Computed values

According to PET-OMat-S (machine-learned potential), GaAlAsSb (P3m1) (biaxial ε∥ = -2.4%, (0001) plane) has a mean atomic volume of 25.7 A^3/atom.
At the r²SCAN level, La2Pd2PBiO2 (P4mm) shows an a-axis lattice constant of 4.234 Å, a c lattice constant of 8.833 Å, a calculated density of 7.996 g cm⁻³, an average nearest-neighbour interatomic distance of 2.431 Å, a distance from lanthanum to the closest atom in its first coordination shell of 2.377 Å and a longest La–X distance (X = first-shell neighbor) of 2.439 Å.
At the r²SCAN level, Li2MgH4 (I4/mmm) (remark: without LO-TO splitting) shows a maximum zone-center phonon frequency (no LO-TO splitting) of 1671 cm^-1.
At the optB88-vdW level, RbAuF4 (Immm) (remark: doubtful: it includes the strain energy of another functional's geometry) shows a formation energy from the elements of -1.91 eV atom⁻¹.
According to r²SCAN, CoRh2Ir (I-4m2) has a formation energy from the elements of -0.01 eV atom⁻¹.
According to MACE-MPA-0 (machine-learned potential), Pt2Cu5Ni (I4/mmm) has a formation energy from the elements of -0.11 eV atom⁻¹.
According to LDA, Hf2ZrInC (P4/mmm) has a mean atomic volume of 17.7 A^3/atom.
At the r²SCAN level, In2YSi2 (I4/mmm) shows a formation energy from the elements of -0.08 eV atom⁻¹.
At the r²SCAN+D3(BJ) level, SrMg2Ti2O7 (Imm2) shows a one-third of the trace of the high-frequency dielectric tensor of 4.571 and a n_avg (long-wavelength limit, mean over directions) of 2.138.
At the PET-OMat-S (machine-learned potential) level, Ba2NiLi (R3m) shows a mean atomic volume of 37.1 A^3/atom.
At the LDA level, ordered Hg0.25Zn0.75S (P-4m2) shows a computed bandgap of 1.12 eV.
According to r²SCAN, YScO3 (Imma) (at a pressure of 15 GPa) has a lowest optical phonon frequency at Γ (imaginary shown as negative) of -120.3 cm^-1, a one-third of the trace of the high-frequency dielectric tensor of 4.393 and a n_avg (long-wavelength limit, mean over directions) of 2.096.